We ran ωB97M-V//ωB97X-D3(BJ) on the gas-phase dissociative ionization e⁻ + GaH2(NEt2) → GaH(NEt2) + H⁺ + 2 e⁻ (remark: not checked against measurements) and found that its E<sub>th</sub> (thermochemical, 0 K) is 16.92 eV.
We ran PBE0-D3(BJ)//ωB97X-D3(BJ) on the reaction AuCl<sub>3</sub>(g) + e⁻ → AuCl<sub>2</sub>⁺(g) + Cl(g) + 2e⁻ (remark: not checked against measurements; a ground state's spin is unsure) and found that its E<sub>th</sub> (thermochemical, 0 K) is 11.97 eV.
When the gas-phase dissociative ionization e⁻ + SiH(NMe2)3 → Si(NMe2)3 + H⁺ + 2 e⁻ is calculated with PBE0-D3(BJ)//ωB97X-D3(BJ) (remark: not checked against measurements), the E<sub>th</sub> (thermochemical, 0 K) is 17.42 eV.
When the gas-phase dissociative ionization e⁻ + SiH2Ph → SiH2⁺ + Ph + 2 e⁻ is calculated with r2SCAN-D4//ωB97X-D3(BJ) (remark: not checked against measurements), the E<sub>th</sub> (thermochemical, 0 K) is 12.28 eV.
When the electron-induced dipolar dissociation of gaseous SbHCl<sub>2</sub> into Cl⁻ and SbHCl⁺ is calculated with B2GP-PLYP-D3(BJ)//ωB97X-D3(BJ) (remark: not checked against measurements), the E<sub>th</sub> (thermochemical, 0 K) is 8.17 eV.
We ran B2GP-PLYP-D3(BJ)//ωB97X-D3(BJ) on Ru(CO)<sub>4</sub>⁻ formation through loss of neutral CO in DEA to gaseous Ru(CO)<sub>5</sub> (remark: not checked against measurements) and found that its E<sub>th</sub> (thermochemical, 0 K) is -0.54 eV.
When the gas-phase ion-pair formation e⁻ + GeH2(NCMe) → GeH2⁻ + MeCN⁺ + e⁻ (NCMe: acetonitrile) is calculated with ωB97M-V//ωB97X-D3(BJ) (remark: not checked against measurements), the E<sub>th</sub> (thermochemical, 0 K) is 11.49 eV.
We ran ωB97M-V//ωB97X-D3(BJ) on the gas-phase dissociative electron attachment e⁻ + TiCl(OMe) → Ti(OMe) + Cl⁻ (remark: not checked against measurements; a ground state's spin is unsure) and found that its E<sub>th</sub> (thermochemical, 0 K) is 1.69 eV.
We ran ωB97M-V//ωB97X-D3(BJ) on the ionizing collision of an electron with a free BN molecule yielding N + B⁺ + 2e (parent molecule: boron mononitride) (remark: not checked against measurements) and found that its E<sub>th</sub> (thermochemical, 0 K) is 12.81 eV.
We ran ωB97M-V//ωB97X-D3(BJ) on the gas-phase dissociative electron attachment e⁻ + PH2(NMe2) → PH2 + NMe2⁻ (remark: not checked against measurements) and found that its E<sub>th</sub> (thermochemical, 0 K) is 2.36 eV.
We ran r2SCAN-D4//ωB97X-D3(BJ) on the gas-phase dissociative electron attachment e⁻ + Al(nPr)Cl → AlCl + nPr⁻ (remark: not checked against measurements) and found that its E<sub>th</sub> (thermochemical, 0 K) is 1.60 eV.
When dissociative ionization of gaseous IrHF into IrF + H⁺ + 2 e⁻ by electron impact is calculated with CCSD(T)//ωB97X-D3(BJ) (remark: not checked against measurements; includes a large, rough spin-orbit shift; a ground state's spin is unsure), the E<sub>th</sub> (thermochemical, 0 K) is 16.54 eV.
When the loss of O⁻ from SnOCl2 on gas-phase electron attachment to leave neutral SnCl2 is calculated with ωB97M-V//ωB97X-D3(BJ) (remark: not checked against measurements), the E<sub>th</sub> (thermochemical, 0 K) is 0.71 eV.
When gas-phase negative ion formation via e⁻ + AlH<sub>2</sub>(NiPr<sub>2</sub>) → AlH(NiPr<sub>2</sub>)⁻ + H is calculated with PBE0-D3(BJ)//ωB97X-D3(BJ) (remark: not checked against measurements), the E<sub>th</sub> (thermochemical, 0 K) is 2.38 eV.
We ran CCSD(T)//ωB97X-D3(BJ) on the reaction TaFCl(g) + e⁻ → TaCl⁺(g) + F(g) + 2e⁻ (remark: not checked against measurements; a ground state's spin is unsure) and found that its E<sub>th</sub> (thermochemical, 0 K) is 14.12 eV.
We ran r2SCAN-D4//ωB97X-D3(BJ) on the reaction MoOCl<sub>4</sub>(g) + e⁻ → MoOCl<sub>3</sub>⁺(g) + Cl(g) + 2e⁻ (remark: not checked against measurements) and found that its E<sub>th</sub> (thermochemical, 0 K) is 10.76 eV.